inward diffusion of F at the Sc-terminated ScSi(010) surface, axes c < a < b, the most weakly bound atom of an adsorbed layer of 10.3 F atoms/nm² (6 per cell), with the others left on the surface, from its most stable site up to 2.15 Å deep to that 2.15 to 4.3 Å deep; RPBE + harmonic transition-state theory on rescaled rev-vdW-DF2 geometries and vibrations (remark: not checked against measurements; metastable, as a structure with another adatom moved lies lower; a whole plane shifted sideways, so it may depend on the slab's size; a lower minimum on the outer side makes the barrier from there higher; the saddle leads to a state with a displaced host atom; the saddle leads to a state with another adatom moved); log10 of the rate constant in s⁻¹ (200 °C) 0.7; log10 of the rate constant in s⁻¹ (300 °C) 2.8; log10 of the rate constant in s⁻¹ (400 °C) 4.2
S penetration into γ-TiAl through its Al-terminated (110) surface, indices of the four-atom cell, 1.5 S atoms/nm², from its most stable site up to 2.15 Å deep to that 2.15 to 5 Å deep; rev-vdW-DF2 + harmonic transition-state theory (remark: not checked against measurements; metastable, as a structure with a displaced host atom lies lower); log10 of the rate constant in s⁻¹ (200 °C) -11.6; log10 of the rate constant in s⁻¹ (300 °C) -7.3; log10 of the rate constant in s⁻¹ (400 °C) -4.3
inward boron diffusion at ZrSi$_{2}$(021) (Si-terminated), axes c < a < b, 1.6 B atoms/nm², from its most stable site up to 2.58 Å deep to that 2.58 to 5.16 Å deep; rev-vdW-DF2 + harmonic transition-state theory (remark: not checked against measurements; metastable, as a structure with a displaced host atom lies lower; the saddle leads to a state with a displaced host atom); log10 of the rate constant in s⁻¹ (200 °C) -0.9; log10 of the rate constant in s⁻¹ (300 °C) 1.5; log10 of the rate constant in s⁻¹ (400 °C) 3.1
inward fluorine diffusion at PtSi(011) (Si-terminated), axes b < a < c, 1.3 F atoms/nm², from its most stable site on the surface to that up to 2.37 Å deep; RPBE + harmonic transition-state theory on rescaled rev-vdW-DF2 geometries and vibrations (remark: not checked against measurements; the saddle leads to a state with a displaced host atom); log10 of the rate constant in s⁻¹ (200 °C) -36.1; log10 of the rate constant in s⁻¹ (300 °C) -27.6; log10 of the rate constant in s⁻¹ (400 °C) -21.7